Computed values

compound, case, functional, avg. d(Sc–O_ligand) [Å], mean Sc–OH bond distance [Å], mean scandium–oxygen distance for inner-sphere water ligands [Å], number of solute–H···OH₂ hydrogen bonds to the outer waters, number of hydrogen bonds accepted from outer-sphere water molecules
aqueous [Sc(NO3)(OH)(H2O)4]⁺, "pentagonal bipyramidal, singlet, ligand bound by 2 O; ligand, in any protonation state: nitrate", B3LYP-D4/C-PCM with 12 explicit outer waters, 2.310, 2.002, 2.200, 7, 5